Calculated properties

Compound; Case; Theory; Remark; Electronic energy of the quartet relative to the doublet [eV]
gaseous IrFCl2⁺; doublet, cation of: dichlorofluoroiridium; PBE0-D3(BJ)//ωB97X-D3(BJ); a ground state's spin is unsure; -0.01
gaseous RuCl3Br⁺; doublet, cation of: bromotrichlororuthenium; PBE0-D3(BJ)//ωB97X-D3(BJ); -; 0.22
gaseous Ru(CO)(PH3)⁺; doublet, cation of: carbonyl(phosphine)ruthenium; ωB97M-V//ωB97X-D3(BJ); -; 0.27
gaseous NiCl2(OH2)⁺; doublet, cation of: aquadichloronickel; PBE0-D3(BJ)//ωB97X-D3(BJ); -; 0.21